Ti2TaNi2Al11 in No. 99, +2% (100) biaxial strain
functional: PET-OMat-S (machine-learned potential)
ΔE vs. the undeformed cell: 7.371 meV per atom
average in-plane stress (tensile positive): 3.800 GPa

anti-CdCl2-type cesium oxide, -2.25% (0001) biaxial strain
functional: r2SCAN
remark: without LO-TO splitting
highest-frequency Γ mode without LO–TO splitting: 299 cm^-1

Sn2SiGeS4Se4 in No. 5
functional: PBEsol
electron effective mass m*: 0.27 m0

TaSe2 (tantalum diselenide), two-dimensional crystal
functional: LDA
density of states within about 0.2 eV of the Fermi energy: 0.809 states/eV per atom
average in-plane Young's modulus Y_2D: 93.01 N/m

Sc2NiSe4 in Fd-3m
functional: PBE
remark: not the ground state
mean atomic volume: 23 Å3/atom

LiFeF4 in No. 141, at 2.5 gigapascals
functional: PBE
remark: not the ground state
magnetization M: 0.8 μB/atom

Bi2FeAlO6 in No. 146
functional: PBEsol
mean atomic volume: 12 Å3/atom

InGa4P5 in I-4m2
functional: revPBE+D3(BJ)
mean atomic volume: 21 Å3/atom

Mo2STe3 in No. 156, +2% (0001) biaxial strain
functional: rev-vdW-DF2
lattice parameter a: 3.507 Å
lattice constant c: 13.45 Å
volumetric mass density: 7.033 g/cc
average nearest-neighbor distance ⟨d_NN⟩: 2.645 Å
shortest Mo–neighbor distance in the first coordination shell: 2.474 Å
longest Mo–neighbour distance in the first coordination sphere: 2.746 Å

Ge2Sb2Te5 in Cm
functional: mBJ+SOC
calculated band gap: 0.0 eV
measured: Ge2Sb2Te5 (hexagonal): optical gap 0.5 eV (indirect, r = 2, approximate, Tauc plot)

anatase HfO2 in I41/amd, -1% biaxial strain in the (001) plane
functional: vdW-DF
electron effective mass m*: 0.65 m0

RuCo3Si4 in No. 146
functional: LAK
magnetization M: 0.4 μB/atom

SnSeTe in No. 156, in the unit cell of PtSeTe
functional: optB88-vdW
density of states within about 0.2 eV of the Fermi energy: 0.425 states/eV per atom

MgSnO2 in P21/m
functional: PBE+D3(BJ)
mean atomic volume: 16 Å3/atom

WMo7N8 in No. 187
functional: MACE-MPA-0 (machine-learned potential)
remark: without LO-TO splitting
highest-frequency Γ mode without LO–TO splitting: 622 cm^-1

Mo4As3P in No. 5, +1% (100) biaxial strain
functional: LDA
density of states within about 0.2 eV of the Fermi energy: 0.677 states/eV per atom
ΔE vs. the undeformed cell: 4.026 meV per atom
average in-plane stress (tensile positive): 4.301 GPa

Bi2S3 (bismuth sulfide) in No. 62, -1% [010] uniaxial strain
functional: LDA
hole eff. mass (directional harmonic avg.): 1.464 m0

WN (tungsten mononitride) in No. 186, -1.2% (0001) biaxial strain
functional: PBEsol
calculated band gap: 0.0 eV

SnZnS2 in No. 123
functional: rSCAN
remark: doubtful
density of states within about 0.2 eV of the Fermi energy: 0.184 states/eV per atom

MoSeTe in No. 160, applied [1-100]–[11-20] shear of +4.5%
functional: vdW-DF2
remark: without LO-TO splitting
highest-frequency Γ mode without LO–TO splitting: 279 cm^-1

GeSb2Se4 in No. 166, +0.75% (0001) biaxial strain
functional: r2SCAN
calculated band gap: 0.0 eV

HfZr3Se8 in No. 15
functional: MACE-MPA-0+D3(BJ) (machine-learned potential)
mean atomic volume: 23 Å3/atom

ScBi2AlO6 in R3
functional: SevenNet-l3i5 (machine-learned potential)
enthalpy of formation: -2.2 eV/atom

Si7C in No. 215, -4.5% (001) biaxial strain
functional: CHGNet 0.3.0 (machine-learned potential)
mean atomic volume: 17 Å3/atom